Simulation summary

One F atom captured by the N monovacancy in dititanium nitride (P4$_{2}$/mnm) was studied in r²SCAN (remark: not checked against measurements), where its log10 of the vacancy concentration per host atom required to trap 50% of the F at 100 °C equals -9.7, its log10 of the vacancy concentration per host atom required to trap 50% of the F at 400 °C equals -5.3 and its log10 of the vacancy concentration per host atom required to trap 50% of the F at 800 °C equals -3.2.
F trapped at a vacancy of Al in RhAl (Pm-3m) was studied in r²SCAN+rVV10 on rescaled r²SCAN geometries (remark: not checked against measurements), where its log10 of the vacancy concentration per host atom required to trap 50% of the F at 100 °C equals -22.9, its log10 of the vacancy concentration per host atom required to trap 50% of the F at 400 °C equals -13.1 and its log10 of the vacancy concentration per host atom required to trap 50% of the F at 800 °C equals -8.6.
Within r²SCAN, F trapped at a vacancy of Ta in TaN (P-6m2) (remark: not checked against measurements) is found to have a log10 of the vacancy concentration per host atom required to trap 50% of the F at 100 °C of -47.6, a log10 of the vacancy concentration per host atom required to trap 50% of the F at 400 °C of -26.8 and a log10 of the vacancy concentration per host atom required to trap 50% of the F at 800 °C of -17.2.
Within r²SCAN, F trapped at a vacancy of Al in NiAl (Pm-3m) (remark: not checked against measurements; the lone vacancy reconstructs, with one Ni atom moved from its own site to a site of Al) is found to have a log10 of the vacancy concentration per host atom required to trap 50% of the F at 100 °C of -27.1, a log10 of the vacancy concentration per host atom required to trap 50% of the F at 400 °C of -15.2 and a log10 of the vacancy concentration per host atom required to trap 50% of the F at 800 °C of -9.7.